Computed values

With r²SCAN, we obtain for Ni₃SeO₆ (R3) (remark: not the ground state) a total magnetic moment per atom of 0.60 μB per atom.
Calculations on spinel Ga₂MgO₄ (biaxially strained by +3% in the (001) plane) with LDA yield a cell volume per atom of 10.4 A^3/atom.